r²SCAN+rVV10 predicts that HgMoN2 (space group P63/mmc) has an enthalpy of formation of -0.18 eV atom⁻¹.
r²SCAN gives C3 Cr2 Sm2 (space group #12) a mean atomic volume of 14.1 Å³/atom.
r²SCAN gives Ba2 P2 S6 (space group #14) a r2SCAN high-frequency relative permittivity of 4.64.
r²SCAN predicts that Hf5 N2 (space group #15) has a ρ of 13.26 g cm⁻³, an energy above the convex hull of competing phases of 24 meV/atom, an E_coh of 7.07 eV atom⁻¹ and a density of states at the Fermi energy of 0.56 per eV per atom.